Relaxed structures from a DFT study of the aqueous cleavage of the Si-O bond of Si(CH3)(OH)2-OSiH3 (a cluster model of a low-k organosilicate) by H2F3⁻; 3 further explicit waters

They can include metastable forms and fragments. Learned potentials proposed many of the starting structures.

The products' complex (1 C, 3 F, 16 H, 6 O and 2 Si atoms, charge -1, singlet), relaxed in B3LYP-D4 in a continuum of water:
28
pbc="F F F"
C -0.917 -1.515 -3.169
Si -0.035 -1.04 -1.63
O -0.581 -1.904 -0.37
O -0.065 0.574 -1.338
O -1.566 1.294 0.708
Si -3.04 0.557 0.859
F 1.55 -1.354 -1.845
F 3.119 -1.043 1.606
F 0.078 1.055 2.546
O 0.405 -1.524 2.046
O 2.472 1.243 1.636
O 2.251 1.987 -0.952
H -0.525 -0.952 -4.031
H -1.992 -1.295 -3.074
H -0.801 -2.591 -3.374
H -0.216 -1.749 0.554
H -0.641 0.896 -0.584
H -3.456 0.118 -0.494
H -4.051 1.504 1.393
H -2.954 -0.613 1.768
H 2.853 -0.01 1.605
H -0.904 1.234 1.49
H 1.376 -1.548 1.923
H 0.229 -0.579 2.294
H 1.532 1.236 1.992
H 2.408 1.57 0.698
H 2.06 2.928 -1.08
H 1.411 1.519 -1.175
